At the hybrid DFT (HSE06) level, K4Pd2SO5 (Cm, No. 8) (remark: doubtful: the cell and its end members may not have kept one structure) shows a ΔH_mix relative to K2PdO3 (C2/m) and K2PdS3 (C2/m) of 62.12 meV atom⁻¹.